Computed values

| Compound | Symmetry | Case | Functional | Remark | Result |
|---|---|---|---|---|---|
| lanthanum titanium platinum germanide LaTiPt2Ge2 | P-3m1 | - | PBEsol | - | density of states within about 0.2 eV of the Fermi energy 0.639 states/eV per atom; arithmetic mean of the Voigt and Reuss shear moduli 53.08 GPa; Young's modulus E in the Hill approximation 140.6 GPa; elastic stiffness c11 259.8 GPa; elastic stiffness c12 132.8 GPa; elastic stiffness c13 74.23 GPa |
| ZrPtCoAl intermetallic | F-43m | - | LDA | not the ground state | calculated bandgap 0.00 eV |
| Nb6Pt3CuNi2 intermetallic | C2/m | - | r²SCAN | - | shortest Ni–X distance (X in the first shell) 2.736 Å; longest center-to-vertex distance in the Ni coordination polyhedron 2.808 Å |
| Na6S2Se | I4/mmm | - | r²SCAN | - | volumetric mass density 2.162 g/cc; average nearest-neighbour interatomic distance 2.846 Å; lattice parameter a 4.666 Å; lattice parameter c 19.83 Å; d_avg (Na site to first-shell neighbours) 3.086 Å |
| barium iron bismuth oxide Ba3FeBi2O9 | P-3m1 | +6.75% shear strain between [11-20] and [1-100] | r²SCAN | without LO-TO splitting | top zone-centre optical mode 535 1/cm |
| ordered Zn0.5Cd0.5Se | Cmmm | - | LAK | - | volume per atom 28.3 Å³/atom |
| hafnium tin platinum selenide Hf2SnPtSe8 | P2/m | - | r2SCAN+rVV10 | - | density of states within about 0.4 eV of the Fermi energy 0.225 states/eV per atom |
| Li3SbSe4 | P-43m | - | r²SCAN | - | isotropic average of the lattice thermal conductivity tensor at 300 K 1.547 W/(m K); mean κ_lat of the monoisotopic crystal at T = 300 K 1.569 W/(m K) |